First-principles data

[r²SCAN+rVV10] unsupported 4-cation-layer (100) slab cleaved from ferroelectric o-HfO₂ (Pca21), polar axis c, bare (remark: not checked against measurements): surface stress along the cell's 5.01 Å edge (positive if tensile) = 1.24 N/m, surface stress perpendicular to the cell's 5.01 Å edge (positive if tensile) = 1.05 N/m, magnitude of the shear surface stress along the cell's 5.01 Å edge = 5.92 N/m